{"compound": "Cu4 Pt5", "space_group": "I4/mmm", "method": "MEAM (force field)", "elastic constant C44 [GPa]": 67.43, "Poisson's ratio (Voigt–Reuss–Hill average)": 0.390, "isotropic aggregate VP [km/s]": 4.007, "vt (polycrystal) [km/s]": 1.700, "θD^el [K]": 238.7}
{"compound": "Ir1 Ni1(001)", "space_group": "I4_1/amd", "system": "slab thickness = 11.2 Å", "method": "DFT-r2SCAN", "workfunction [eV]": 5.38}
{"compound": "Hg1 Se1(100)", "space_group": "Pmn2_1", "system": "slab thickness = 7.9 Å", "method": "DFT-HSE06", "remark": "doubtful: a label or description may not fit the structure that was computed", "valence band maximum below the vacuum level [eV]": 5.53, "measured": "Hg1 Se1 (F-43m): ionisation energy 5.8 eV (photoelectric threshold)"}
{"compound": "β-GaSe", "space_group": "P63/mmc", "system": "Al substituting for Se, 1 in 16", "method": "HSE06+D3(BJ)", "calculated electronic gap between occupied and empty levels [eV]": 0.000}
{"compound": "Cu1 In1 S2", "space_group": "Pna2_1", "method": "OFR2", "calculated direct gap Eg,dir [eV]": 0.197, "measured": "Cu1 In1 S2 (tetragonal, I-42d): band gap 1.5 eV (direct)"}
{"compound": "Eu1 F1 Sb1 Zn1", "system": "(100) slab, thickness ≈ 8 Å, P substituted for the outermost Sb", "method": "DFT-HSE06", "calculated energy gap [eV]": 1.23}
{"compound": "Fe2 Ir2 O7", "space_group": "Fd-3m", "method": "PET-OMat-S (machine-learned potential)", "remark": "not the ground state", "Poisson's ratio (Voigt–Reuss–Hill average)": 0.306, "isotropic aggregate VP [km/s]": 5.968, "vt (polycrystal) [km/s]": 3.154, "θD^el [K]": 476.0}
{"compound": "ordered CsBaAs0.5Sb0.5", "space_group": "P4mm", "method": "DFT-r2SCAN", "volume per atom [Å³/atom]": 49.5}